Computed values

| Crystal | Symmetry | Method | Remark | Bulk modulus [GPa] |
|---|---|---|---|---|
| HfIn2Ga | I-4m2 | PBEsol | - | 93 |
| InB3Sb4 | Cm, monoclinic | MACE-MPA-0 (machine-learned potential) | - | 83 |
| Ge5S2Te3 | Cm, monoclinic | PET-OMat-S (machine-learned potential) | - | 31 |
| Ba2Li3Ge | R-3m | r²SCAN | doubtful: it relaxed to a cell whose proportions differ from the given one's by over 8% | 17 |
| KLi6PO6 | R-3m, rhombohedral | PBEsol | - | 106 |
| AgZnGaSe3 | Cm | PBEsol | - | 61 |
| NiCo2In3 | P4/mmm, tetragonal | PET-OMat-S (machine-learned potential) | - | 116 |
| TaRu5 | Cmmm, orthorhombic | MACE-MPA-0 (machine-learned potential) | - | 276 |